Calculated properties

Crystal; Space group; Theory; Calculated band gap [eV]
Ge4HfSnO8; P2/m; PBE0@PBE; 3.03